First-principles data

TiGe₂O₆ (space group C2, monoclinic) | HSEsol | calculated minimum direct band gap: 6.024 eV
Ag4IBr3 (space group Pm-3m) | vdW-DF2 | V/N: 29 A^3/atom
SnSiGe2 (space group P-4m2) | PBEsol | electronic DOS in a window of about ±0.4 eV centered on the Fermi energy: 0.058 states/eV per atom | modulus of rigidity (Hill average): 40.79 GPa | Hill-averaged Young's modulus: 101.2 GPa | ΔH_mix relative to SiGe (F4̄3m) and SnGe (F4̄3m): 40.66 meV per atom | νH: 0.240 | isotropic aggregate VP: 4.932 km s⁻¹
Na₄TiP₂O₉ (space group Cmme, orthorhombic), Cd-for-Na substitution (site 1 of 3), 1 out of 8 | LDA | net magnetic moment of the simulation cell (spin only): 0.906 Bohr magnetons | largest single-site spin moment (m_max): 0.408 Bohr magnetons
(100) BaSeO₃ surface (space group P2₁/m, monoclinic), d_slab = 8.9 Å | PBE0@PBE | ionization energy: 6.4 eV
LaAuAl₃ (space group I4mm, tetragonal), Pt-for-Au substitution, 1 out of 5 | revPBE | electronic DOS in a window of about ±0.4 eV centered on the Fermi energy: 0.320 states/eV per atom
Au₂P₃ (space group C2/m, monoclinic), Cd-for-Au substitution (2-fold site), 1 out of 12 | PBE | lattice parameter a: 5.977 angstrom | b-axis lattice constant: 14.66 angstrom | unit-cell edge length c: 4.795 angstrom | avg. dopant–NN distance (2 neighbors): 2.511 angstrom | lattice volume change on a per-atom basis: 0.906 %
Mg₆CuSb (space group Amm2, orthorhombic) | PBEsol | electronic DOS in a window of about ±0.4 eV centered on the Fermi energy: 0.352 states/eV per atom